Simulation summary

a-HfO₂ (6.7 OH/nm²), inhibitor layer of isopropanol (bound by iPrOH + OH* → C3H7O* + H2O), 1.19 nm² of surface per supercell
functional: HSE06-D3(BJ)//r2SCAN+rVV10
remark: r2SCAN+rVV10 missed its lab check on layers' densities and losses; one patch of a glass that a learned potential made
differential adsorption reaction energy per molecule, 0 → 0.8 molecules/nm² (negative = exothermic): -0.26 eV
differential adsorption reaction energy per molecule, 0.8 → 1.7 molecules/nm² (negative = exothermic): -0.28 eV
differential adsorption reaction energy per molecule, 1.7 → 2.5 molecules/nm² (negative = exothermic): -0.26 eV
differential adsorption reaction energy per molecule, 2.5 → 3.3 molecules/nm² (negative = exothermic): 0.04 eV
differential adsorption reaction energy per molecule, 3.3 → 4.2 molecules/nm² (negative = exothermic): -0.17 eV

clean Co(0001), ordered monolayer of the thiol C4H10S (R-SH → RS* + ½ H2, R = butyl)
functional: BEEF-vdW on rev-vdW-DF2 geometries
remark: not checked against measurements; a small difference, which magnifies errors
incremental reaction energy per added molecule (3.81 → 4.76 nm⁻², negative if exothermic): -1.4 eV
incremental reaction energy per added molecule (4.76 → 5.44 nm⁻², negative if exothermic): -1.5 eV

methylated amorphous SiO2 (a model of SiOCH), with 2.8 Si-CH3 and 1.4 OH per nm², inhibitor layer of ethanol (bound by EtOH → C2H5O* + H*, opening a bond of the surface), 1.45 nm² cell
functional: ωB97M-V//r2SCAN+rVV10
remark: r2SCAN+rVV10 missed its lab check on layers' densities and losses; one patch of a glass that a learned potential made; sensitive to the site; the slab may have a lower form; this layer may not form
differential adsorption reaction energy per molecule, 0 → 0.7 molecules/nm² (negative = exothermic): -1.29 eV
differential adsorption reaction energy per molecule, 0.7 → 1.4 molecules/nm² (negative = exothermic): -0.96 eV
differential adsorption reaction energy per molecule, 1.4 → 2.1 molecules/nm² (negative = exothermic): -0.55 eV
differential adsorption reaction energy per molecule, 2.1 → 2.8 molecules/nm² (negative = exothermic): -0.63 eV
differential adsorption reaction energy per molecule, 2.8 → 3.4 molecules/nm² (negative = exothermic): -0.72 eV
differential adsorption reaction energy per molecule, 3.4 → 4.1 molecules/nm² (negative = exothermic): -0.31 eV

clean Cu(111), ordered monolayer of the carboxylic acid C11H5F17O2 (R-COOH → RCOO* + ½ H2, R = 1H,1H,2H,2H-perfluorodecyl)
functional: r2SCAN+rVV10 on rev-vdW-DF2 geometries
remark: not checked against measurements; a small difference, which magnifies errors
incremental reaction energy per added molecule (2.60 → 3.04 nm⁻², negative if exothermic): -2.6 eV
incremental reaction energy per added molecule (3.04 → 3.64 nm⁻², negative if exothermic): -2.2 eV

clean Ru(0001), inhibitor layer of dichlorodimethylsilane (bound by SiMe2Cl2 → SiC2H5Cl2* + ½ H2), 1.57 nm² of surface per supercell
functional: RPBE//r2SCAN+rVV10
remark: r2SCAN+rVV10 missed its lab check on layers' densities and losses
differential adsorption reaction energy per molecule, 0 → 0.6 molecules/nm² (negative = exothermic): 0.83 eV

amorphous WO3 with 4.1 OH per nm² (a model of tungsten's native oxide), inhibitor layer of pyridine (bound by pyridine + H* → C5H6N*), 1.46 nm² cell
functional: ωB97M-V//r2SCAN+rVV10
remark: r2SCAN+rVV10 missed its lab check on layers' densities and losses; one patch of a glass that a learned potential made; this layer may not form
differential adsorption reaction energy per molecule, 0 → 0.7 molecules/nm² (negative = exothermic): -1.32 eV

a-TiO₂ (4.1 OH/nm²), inhibitor layer of butanethiol (bound by BuSH + OH* → C4H9S* + H2O), 1.46 nm² of surface per supercell
functional: HSE06-D3(BJ)//r2SCAN+rVV10
remark: r2SCAN+rVV10 missed its lab check on layers' densities and losses; one patch of a glass that a learned potential made
differential adsorption reaction energy per molecule, 0 → 0.7 molecules/nm² (negative = exothermic): -0.40 eV
differential adsorption reaction energy per molecule, 0.7 → 1.4 molecules/nm² (negative = exothermic): -0.09 eV
differential adsorption reaction energy per molecule, 1.4 → 2 molecules/nm² (negative = exothermic): -0.16 eV

pristine Cu₂O(111), ordered monolayer of the phosphonic acid C11H25O3P (R-PO(OH)2 → RPO3H* + H*, R = undecyl, H* on a surface anion)
functional: r2SCAN+rVV10 on rev-vdW-DF2 geometries
remark: not checked against measurements; a non-stoichiometric surface may be more stable; a small difference, which magnifies errors; at one density or more, not every molecule is bonded to the surface; at one density or more, protons moved, so the layer isn't quite the equation's product; at one density or more, includes a rearrangement of the surface
incremental reaction energy per added molecule (3.23 → 4.84 nm⁻², negative if exothermic): -2.6 eV

bare (0001) surface of α-Al₂O₃, ordered monolayer of the carboxylic acid C13H10O2 (R-COOH → RCOO* + H*, R = biphenyl-4-yl, H* on a surface anion)
functional: r2SCAN+rVV10 on rev-vdW-DF2 geometries
remark: not checked against measurements; a small difference, which magnifies errors
incremental reaction energy per added molecule (2.56 → 3.41 nm⁻², negative if exothermic): -3.7 eV
incremental reaction energy per added molecule (3.41 → 5.11 nm⁻², negative if exothermic): -2.9 eV

clean W(110), ordered monolayer of the carboxylic acid C3H6O2 (R-COOH → RCOO* + ½ H2, R = ethyl)
functional: r2SCAN+rVV10 on rev-vdW-DF2 geometries
remark: not checked against measurements; a small difference, which magnifies errors
incremental reaction energy per added molecule (4.04 → 4.72 nm⁻², negative if exothermic): -2.8 eV

clean TiN(100) surface, inhibitor layer of benzenethiol (bound by PhSH → C6H5S* + ½ H2), 1.78 nm² of surface per supercell
functional: rev-vdW-DF2//r2SCAN+rVV10
remark: r2SCAN+rVV10 missed its lab check on layers' densities and losses
differential adsorption reaction energy per molecule, 0 → 0.6 molecules/nm² (negative = exothermic): -1.83 eV
differential adsorption reaction energy per molecule, 0.6 → 1.1 molecules/nm² (negative = exothermic): -1.88 eV
differential adsorption reaction energy per molecule, 1.1 → 1.7 molecules/nm² (negative = exothermic): -1.90 eV
differential adsorption reaction energy per molecule, 1.7 → 2.2 molecules/nm² (negative = exothermic): -1.99 eV
differential adsorption reaction energy per molecule, 2.2 → 2.8 molecules/nm² (negative = exothermic): -0.90 eV
differential adsorption reaction energy per molecule, 2.8 → 3.4 molecules/nm² (negative = exothermic): -0.97 eV

non-crystalline Si₃N₄ with 4.3 surface NH₂ and 4.3 surface NH per square nanometer, inhibitor layer of ethanol (bound by EtOH → C2H5O* + H*, opening a bond of the surface), 1.16 nm² of surface per supercell
functional: rev-vdW-DF2//r2SCAN+rVV10
remark: r2SCAN+rVV10 missed its lab check on layers' densities and losses; one patch of a glass that a learned potential made; sensitive to the site; the slab has a lower form; this layer may not form
differential adsorption reaction energy per molecule, 0 → 0.9 molecules/nm² (negative = exothermic): -1.71 eV

bare Mo(110), inhibitor layer of trimethoxy(phenyl)silane (bound by SiPh(OMe)3 → SiC9H13O3* + ½ H2), 1.54 nm² cell
functional: optB88-vdW//r2SCAN+rVV10
remark: r2SCAN+rVV10 missed its lab check on layers' densities and losses
differential adsorption reaction energy per molecule, 0 → 0.7 molecules/nm² (negative = exothermic): -3.69 eV
differential adsorption reaction energy per molecule, 0.7 → 1.3 molecules/nm² (negative = exothermic): -3.29 eV
differential adsorption reaction energy per molecule, 1.3 → 2 molecules/nm² (negative = exothermic): -1.13 eV

clean Au(111), ordered monolayer of the phosphonic acid C6H7O3P (R-PO(OH)2 → RPO3H* + ½ H2, R = phenyl)
functional: r2SCAN+rVV10 on rev-vdW-DF2 geometries
remark: not checked against measurements; without the herringbone reconstruction; a small difference, which magnifies errors
incremental reaction energy per added molecule (3.43 → 3.92 nm⁻², negative if exothermic): -1.8 eV
incremental reaction energy per added molecule (3.92 → 4.58 nm⁻², negative if exothermic): -1.9 eV